Simulation summary

With r2SCAN meta-GGA, we obtain for an O atom (bonded to 1 In, 1 Ga and 1 Zn; to 1 In, 1 Ga and 2 Zn without the defect; 1.93 Å from the defect) at interstitial H (charge -1; as a hydroxyl; nearest metals Ga at 2.4 Å, Ga at 2.5 Å, Zn at 2.5 Å, Ga at 2.6 Å and In at 2.7 Å) in a-InGaZnO4 model prepared by cooling at 3 K/ps (remark: not checked against measurements; a learned potential made the glass; metals trap two of the electrons, and in HSE06 such forms are almost never as stable as charge +1; includes a lasting rearrangement of the glass; without the cell's charged background, about 0.2 eV higher per unit of positive charge; with the core hole its sign may differ) an initial-state chemical shift of the O 1s binding energy from its mean in the defect-free film of 0.14 eV and a ΔE_B(O 1s, initial state) with respect to the same site in the defect-free cell of -0.02 eV.

Calculations on an O atom (bonded to 3 Ga; to 3 Ga and 1 Zn without the defect; 3.78 Å from the defect) at interstitial H (charge -1; as a hydroxyl; nearest metals Ga at 2.3 Å, Zn at 2.8 Å, Ga at 3.0 Å, Ga at 3.1 Å and Ga at 3.1 Å) in non-crystalline Ga-Zn oxide of metal composition Ga:Zn = 5:1 with r2SCAN meta-GGA (remark: not checked against measurements; a learned potential made the glass; metals trap two of the electrons, and in HSE06 such forms are almost never as stable as charge +1; without the cell's charged background, about 0.2 eV higher per unit of positive charge; with the core hole its sign may differ) yield an initial-state chemical shift of the O 1s binding energy from its mean in the defect-free film of -0.23 eV and a ΔE_B(O 1s, initial state) with respect to the same site in the defect-free cell of -0.33 eV.

With r2SCAN meta-GGA, we obtain for an O atom (bonded to 2 In and 1 Ga; 2.78 Å from the defect) at interstitial H (charge -1; as a hydroxyl; nearest metals Zn at 2.3 Å, Zn at 2.4 Å, In at 2.5 Å, Ga at 2.6 Å and Ga at 2.8 Å) in non-crystalline In–Ga–Zn oxide with [In]:[Ga]:[Zn] = 1:1:2 (remark: not checked against measurements; a learned potential made the glass; it may ionize in a larger cell; metals trap two of the electrons, and in HSE06 such forms are almost never as stable as charge +1; without the cell's charged background, about 0.2 eV higher per unit of positive charge; with the core hole its sign may differ) an initial-state chemical shift of the O 1s binding energy from its mean in the defect-free film of -0.40 eV and a ΔE_B(O 1s, initial state) with respect to the same site in the defect-free cell of -0.15 eV.

With r2SCAN meta-GGA, we obtain for an O atom (bonded to 2 Ga and 1 Zn; 3.85 Å from the defect) at interstitial H (charge +1; as a hydroxyl; nearest metals Ga at 2.4 Å, Ga at 2.5 Å, Ga at 2.5 Å, Zn at 2.6 Å and Zn at 2.7 Å) in non-crystalline Ga-Zn oxide of metal composition Ga:Zn = 1:1 (remark: not checked against measurements; a learned potential made the glass; without the cell's charged background, about 0.2 eV higher per unit of positive charge; with the core hole its sign may differ) an initial-state chemical shift of the O 1s binding energy from its mean in the defect-free film of 0.24 eV and a ΔE_B(O 1s, initial state) with respect to the same site in the defect-free cell of 0.22 eV.